Simulation summary

[rev-vdW-DF2] Ir(CH3NC(CH3)NCH2)(CO)2 adsorbed on Ir(111) precovered with 6.2 CN per nm², slab area 1.61 × 10⁻¹⁴ cm² per cell (remark: the layer rearranges into a higher form than its reference, and a lower one may exist; the search may have missed a lower arrangement of the layer): shortest adsorbate-surface Ir-Ir bond length = 2.94 Å, minimum adsorbate–surface C–Ir distance = 2.19 Å, minimum adsorbate–surface N–Ir distance = 2.06 Å, r(Ir–N) within the adsorbate = 2.27 Å, largest C-N bond length inside the adsorbate = 1.50 Å, r(C–C) within the adsorbate = 1.50 Å